Simulation summary

Within HSE06-D3(BJ)//r²SCAN+rVV10, the etch step (*Ge)2(*GeH)SiH + H2O(g) → (*Ge)(*GeH)SiH(OH) + *GeH (H2O breaking the Si-Ge back bond) on (100) surface of Si0.5Ge0.5 in the 2×1 reconstruction with one H at each end of every dimer (cleavage of the 2.39 Å bond of the Si initially coordinated by H at 1.49 Å and Ge at 2.38, 2.39 and 2.45 Å, cell area 1.22 nm²) (remark: its k-points omit Γ, so the gap may be too wide; one random arrangement of the alloy) is found to have a calculated pre-reaction bandgap of the thin slab with surface states of 2.07 eV, an E_HOMO − E_vac of the slab before reaction of -5.27 eV, a LUMO level of the slab before the etch step (E_vac = 0) of -3.20 eV, a calculated thin-slab band gap including surface states at the transition state of 1.84 eV and a calculated thin-slab energy gap with the products still on the surface, taking surface states into account of 2.15 eV.
Within r²SCAN+rVV10, anatase-type TiO2 ((100)-oriented film under -2% biaxial strain, space group Imma) (remark: not checked against measurements) is found to have a calculated VBM–CBM gap of 2.5 eV.
Within HSE06 + transition-state theory with r²SCAN prefactors, V_O in amorphous In-Ga-O (In:Ga = 1:5 at. ratio) (realization no. 3 of the 180-atom cell) (remark: a learned potential made the glass; not checked against measurements; corrected for the glass's own relaxation) is found to have a log10(D [cm²/s]) (q = +2, T = 100 °C) of -25.8, a log10(D [cm²/s]) (q = +2, T = 200 °C) of -20.7, a log10(D [cm²/s]) (q = +2, T = 300 °C) of -17.4 and a log10(D [cm²/s]) (q = +2, T = 400 °C) of -15.0.
A carbon substitutional on oxygen (C_O) in B-diniobium pentoxide (site 8f (2 × Nb, mean bond length 1.94 Å)) was studied in DD-RSH-CAM (remark: this charge state isn't settled), where its r_min(C–Nb), charge state q = -2 equals 1.83 Å and its displacement of C from the lattice site in charge state -2 equals 0.35 Å.
An ordered monolayer of the thiol C11H22S (R-SH → RS* + ½ H2, R = undec-10-enyl) on clean copper (111) surface (2-molecule cell, 5.21 molecules/nm²) was studied in rev-vdW-DF2 (remark: this kind of calculation missed its lab check; without the metal adatoms that real thiolates bind; such tilts were far too large), where its mean tilt angle θ of the tails relative to the surface normal equals 32 deg.
Within rev-vdW-DF2, the reaction NbH3Cp2(g) + 4 SiH4(g) → NbSi2(s) + 2 cyclo[CH(SiH3)CHCHCHCH](g) + 13/2 H2(g) (remark: this method missed its lab check, putting depositions too far uphill) is found to have an electronic contribution to the reaction energy of -0.85 eV, a reaction free energy ΔG(T = 200 °C, p_i = 1 bar for each gas) of -3.00 eV, a reaction free energy ΔG(T = 300 °C, p_i = 1 bar for each gas) of -3.42 eV and a reaction free energy ΔG(T = 400 °C, p_i = 1 bar for each gas) of -3.84 eV.
Within HSE, a boron substitutional on gallium (B_Ga) in IGZO in R3m is found to have a r_min(B–O), charge state q = +2 of 1.45 Å, a displacement of B from the lattice site in charge state +2 of 0.50 Å, a r_min(B–O), charge state q = +1 of 1.48 Å, a displacement of B from the lattice site in charge state +1 of 0.45 Å, a r_min(B–O), charge state q = 0 of 1.48 Å and a displacement of B from the lattice site in charge state 0 of 0.44 Å.
A vacancy of La in hexagonal La2O3 in P-3m1 (charge -2, spin 1/2, about Cs symmetry, nucleus: La with 8 O at 2.34 to 2.88 Å, 2.75 Å from the atom with the most spin) was studied in PBEsol on HSE06 geometries (remark: this charge is never the stable one; the state is in doubt), where its spin-up minus spin-down electron count in the atom's Voronoi cell equals -0.006 electrons.
Within r²SCAN, a vacancy of O in ZrSiO4 in I41/amd (charge +2) (remark: such values missed their lab check; the frozen core may make Si's shifts 10 to 20% too large) is found to have an initial-state Si 2p core-level shift ΔE_B with respect to the perfect crystal for the atom at 2.5 Å from the defect centre of 0.92 eV and an initial-state Si 2p core-level shift ΔE_B with respect to the perfect crystal for the atom at 3.3 Å from the defect centre of 0.62 eV.
Within binary-encounter-Bethe (BEB) theory on Hartree-Fock orbitals with an ωB97M-V threshold, gaseous Mg(OAc) (name: (acetato)magnesium) (remark: not checked against measurements) is found to have a 50 eV total electron ionisation (EI) cross-section of 8.92 Å², a 70 eV total electron ionisation (EI) cross-section of 9.44 Å², a 100 eV total electron ionisation (EI) cross-section of 9.24 Å², a 200 eV total electron ionisation (EI) cross-section of 7.48 Å², a 500 eV total electron ionisation (EI) cross-section of 4.48 Å² and a 1000 eV total electron ionisation (EI) cross-section of 2.74 Å².
gaseous Ge(NEtMe)4 was studied in PBE0-D3(BJ), where its R(Ge-N), central atom-ligand equals 1.824 Å, its intrinsic atomic orbital charge on the central Ge equals 1.29 e and its net Bader charge on the Ge center equals 2.22 e.
the ligand-exchange pathway from GaF3 + Zn(C2H5)2 to Ga(C2H5)F2 + Zn(C2H5)F in the gas phase was studied in ωB97X-D3(BJ), where its distance between the newly bonded Ga and C atoms in the first product equals 1.94 Å, its first-product Mayer bond order for the newly created Ga–C bond equals 1.06, its q_Hirshfeld(Ga) in product 1 equals 0.67 e, its d(Zn–F) of the new bond in the second product equals 1.76 Å, its second-product Mayer bond order for the newly created Zn–F bond equals 0.79 and its net charge on Zn in the second product from Hirshfeld population analysis equals 0.56 e.
A missing boron atom (v_B) in h-boron nitride (at the measured lattice, charge -1, spin 1, about D3h symmetry, nucleus: N with 3 B at 1.44 to 1.47 Å, 2.45 Å from the atom with the most spin, mean of 6 alike) was studied in DD-PBE0 on HSE06 geometries, where its a_iso(¹⁴N) equals 5.14 MHz, its dipolar hyperfine coupling T of ¹⁴N (A∥ = A_iso + 2T) equals 0.87 MHz, its e²Qq/h (¹⁴N) equals -0.16 MHz and its spin-up minus spin-down electron count in the atom's Voronoi cell equals 0.026 electrons.
Within rev-vdW-DF2 on r²SCAN+rVV10 geometries, the reaction B-O + NH3 → B-NH2 + H-O of one molecule with one B-O bond in BPSG oxide with atomic ratios B/Si = 3/14 and P/Si = 2/14 (simulation cell Si28B6P4O75) (single representative site, bond length 1.35 Å, bond angle 149° at the leaving O, nearest neighbors 3 O for the attacked B and 1 B and 1 Si for the leaving O) (remark: the same calculation in r2SCAN+rVV10 missed its lab check on reaction energies; the glass is a bond-switching model) is found to have a reaction energy relative to the gas-phase molecule and the pristine glass (negative = exothermic) of 0.27 eV.
Within HSE06-D3(BJ)//r²SCAN+rVV10, the reaction [C11H19O2]* + MoCl5 → Cl* + [C11H19O2]MoCl4 at a full inhibitor layer of 2,2,6,6-tetramethyl-3,5-heptanedione (enol) (bound by Hthd + NH2* → C11H19O2* + NH3; 1.7 per nm²), less one molecule per cell, on a-Si3N4 surface bearing 4.3 NH2 groups and 4.3 NH groups per nm² (supercell area of 1.16 nm²) (remark: not checked against measurements; its edge-sharing tetrahedra may be unusually reactive; its electronic state is in doubt; one patch of a glass that a learned potential made; the reference layer relaxed to a lower form; the slab has a lower form) is found to have a reaction energy to the adsorbed products, relative to the separated reactants of -0.24 eV.
Within r²SCAN+rVV10, Al(acac)3 on α-Al2O3(0001) bearing 15.3 nm⁻² bridging OH (non-dissociative adsorption, θ = 0.73 nm⁻²) is found to have an E_def,surf of 0.11 eV, a molecular deformation energy on adsorption of 0.46 eV, an adsorbate-surface interaction energy relative to the deformed fragments of -1.55 eV and a nonlocal dispersion component of E_ads of -0.86 eV.
Within r²SCAN, the (332)[1-10] symmetric tilt grain boundary in θ-CuAl2 (remark: not checked against measurements; may include another fault beside the boundary) is found to have a grain boundary energy of 0.221 J/m² and an excess volume per unit area of 0.11 Å.
Within r²SCAN + transition-state theory with r²SCAN vibrations, the Zr adatom on the Si-terminated ZrSi(010) surface (CrB structure) (lowest-energy termination, no surface reconstruction) (remark: this method missed its lab check on pure metals' adatoms; uses lower magnetic states in which it wasn't relaxed) is found to have a base-10 logarithm of the defect diffusion coefficient (cm²/s) parallel to [001] at 300 °C of -6.0, a log10(δD_s / cm³ s⁻¹) at 100 °C along [001], stoichiometric crystal of -48.8, a log10(δD_s / cm³ s⁻¹) at 300 °C along [001], stoichiometric crystal of -35.0 and a log10(δD_s / cm³ s⁻¹) at 400 °C along [001], stoichiometric crystal of -31.1.
Si–O scission in Si(OH)3-OH(aq) by HF + H3O⁺ (1 M pre-complexed etchant, +3 explicit H2O, associative route, alternative to the lowest route found) was studied in LC-ωPBE-D3(BJ)/SMD//B3LYP-D4 (remark: this method missed its lab check), where its Gibbs free energy of activation ΔG‡ at 25 °C for the greatest climb from the reactants or any previously reached minimum equals 67.4 kJ mol⁻¹.
Within transition-state theory on r²SCAN+rVV10, the etch step (*Si)SiF3 + HF(g) → *SiH + SiF4(g) (HF breaking the last Si-Si back bond; once the site has reacted with 2 HF) on (2×1)-reconstructed Si(100) carrying one H on every dimer atom (cell area 1.18 nm²) (remark: this method missed its lab check on barriers) is found to have a common logarithm of the reaction frequency per free site in s⁻¹ at 25 °C, gas supplied at 1 Torr of -16.1, a common logarithm of the reaction frequency per free site in s⁻¹ at 250 °C, gas supplied at 1 Torr of -8.1, a common logarithm of the reaction frequency per free site in s⁻¹ at 600 °C, gas supplied at 1 Torr of -3.8, a log10 of the rate coefficient in s⁻¹ for crossing the activation barrier from the adsorbed state, 25 °C of -10.8 and a log10 of the rate coefficient in s⁻¹ for crossing the activation barrier from the adsorbed state, 250 °C of -1.2.
SiH2-adsorbed α-quartz SiO2 (0001) surface, 9.7 geminal silanol groups/nm² (non-dissociative adsorption, θ = 0.70 nm⁻²) was studied in HSE06-D3//r²SCAN+rVV10 (remark: the same calculation in r2SCAN+rVV10 missed its lab check), where its energy of adsorption, negative when adsorption is favorable equals -1.21 eV.
Within LC-ωPBE-D3(BJ)/SMD//B3LYP-D4, the aqueous reaction H2O + Si(OH)3(OSiH3) → SiH3(OH) + Si(OH)4 (undissociated molecules at 1 mol/L in pure water, no explicit solvent) (remark: checked against only a few measurements) is found to have a free energy of reaction ΔG_r (T = 25 °C) of 6.6 kJ mol⁻¹.
A full inhibitor layer of benzoic acid (bound by PhCOOH → C7H5O2* + ½ H2) on pristine Ru(0001) (1.57 nm² slab cell, inhibitor loading 1.9 molecules/nm²) was studied in RPBE//r²SCAN+rVV10 (remark: r2SCAN+rVV10 missed its lab check on layers' densities and losses), where its mean reaction energy per molecule equals -0.56 eV and its reaction energy for reinstating the most weakly bound molecule in the layer equals -0.45 eV.
orthorhombic antipolar ZrO2 (space group No. 61, Pbca) containing scandium on 6.25% of its cation sites and charge-balancing oxygen vacancies on 1.56% of its O sites (+3% biaxial strain relative to the polar phase's (111) plane, lowest-energy orientation for this phase, one Zr30Sc2O63 SQS cell) was studied in HSE06 on r²SCAN+rVV10 geometries (remark: not checked against measurements; the polar phase is strongly distorted), where its ΔE relative to the polar Pca2_1 film equals 16.0 meV per formula unit.
Within HSE06 on r²SCAN geometries, the Ge knock-on in germanium in Fd-3m (PKA bonded to 4 Ge, 144-atom supercell, T = 0 K, recoil about 3° off [100] and 52° from the direction to a bonded neighbor, impact parameter 1.9 Å with the Ge atom 1.5 Å ahead, single trajectory at a PKA energy of 17.2 eV) (remark: not checked against measurements) is found to have an excess energy of the relaxed damaged cell over the undamaged cell of 6.43 eV.
Within r²SCAN+rVV10//rev-vdW-DF2, SiF2(CH3)2(a) → SiF2CH3(a) + CH3(a) on the tungsten (110) surface (remark: not checked against measurements) is found to have a reaction energy E_rxn, non-interacting separate adsorbates of -1.35 eV.
The reaction OH* + aniline → NHPh* + H2O on amorphous Ta2O5 with 4.7 OH per nm² (1.27 nm² cell) was studied in r²SCAN+rVV10 (remark: one patch of a glass that a learned potential made; the slab has a lower form), where its length of the new Ta-N bond in the product equals 1.99 Å.
GaMe3 adsorbed on hydroxylated monoclinic HfO2(001), with 7.6 bridging OH per nm² (non-dissociative adsorption, θ = 0.95 nm⁻²) was studied in r²SCAN+rVV10, where its E_def,surf equals 0.22 eV, its molecular deformation energy on adsorption equals 0.35 eV, its adsorbate-surface interaction energy relative to the deformed fragments equals -1.75 eV and its nonlocal dispersion component of E_ads equals -0.44 eV.
An interstitial boron atom (B_i) in MnP-type nickel monosilicide (most stable configuration on the diffusion path) was studied in RPBE (remark: a rival form or path lies close; not checked against measurements), where its lowest principal elastic dipole moment (positive sign: defect expands the lattice) equals 3.3 eV, its middle principal value of the elastic dipole tensor P_ij (positive = expands the crystal) equals 6.6 eV and its elastic dipole tensor, max. principal value (> 0 for expansion) equals 8.2 eV.
Within HSE, wurtzite Al0.75Sc0.25N alloyed with Zn at 4.17% of the metal sites and O at 4.17% of the non-metal sites (relaxed lattice parameters and positions (zero stress), one Al34Sc12Zn2N46O2 SQS, no configurational averaging) (remark: the same calculation in r2SCAN+rVV10 missed its lab check) is found to have an electromechanical coupling factor kt² of 16.5 %.
the homogeneous gas reaction in which Co(CO)2(NO) oxidatively adds H2O to afford CoH(OH)(CO)2(NO) was studied in PBE0-D3(BJ)//ωB97X-D3(BJ) (remark: the same calculation in ωB97M-V missed its lab check on activation energies; spin-contaminated), where its enthalpic barrier at 298 K from infinitely separated reactants along the singlet reaction path equals 144.2 kJ mol⁻¹.
A surface Ru atom (bonded to 6 Al and 4 Ru, and to F of the adsorbate; level with the adsorbate-free surface's top heavy atom) beside reacted XeF2 (split into Xe (on Ru), F (on Al) and F (on Al and Ru)) on bare RuAl(110) (coverage 1.00 per nm²) was studied in r²SCAN on r²SCAN+rVV10 geometries (remark: other products may be lower), where its net Bader charge of the ruthenium atom in the ground state equals -1.50 e and its final-state partial charge on Ru from Bader analysis, including the charge of the core hole equals -1.37 e.